Within r2SCAN, the W-terminated WC-type WC(0001) / bcc W(110) junction (listed bottom to top, 14:15 surface-cell match, strain ≤ 1.4%, close-packed rows parallel) (remark: an idealized interface) is found to have an areal net Bader charge density of the lower WC slab of 0.5 e/nm² and a net charge per unit area of the top W from Bader analysis of -0.5 e/nm².